GGA-PBEsol predicts that Cu₂AgInP₂O₈ (space group C2/m, No. 12) (remark: doubtful: the cell and its end members may not have kept one structure) has an Ag₃InP₂O₈–Cu₃InP₂O₈ mixing energy (C2/m endmembers as reference) of -2.361 meV atom⁻¹.